Simulation summary

When tetragonal CaIn2Ir2 [I4/mmm, No. 139] is calculated with hybrid DFT (HSE06), the theoretical energy band gap is 0.00 eV.

We ran hybrid DFT (HSE06) on cubic AuPbSb [F-43m, No. 216] and found that its theoretical energy band gap is 0.00 eV.

When tetragonal AgAuS4SiZn [I-4, No. 82] (+1% equibiaxial strain in (001)) is calculated with DFT (PBEsol), the theoretical energy band gap is 0.73 eV.

When PbSn2ZnTe4 [Pmm2] (at 1.5 GPa) is calculated with WC, the theoretical energy band gap is 0.00 eV.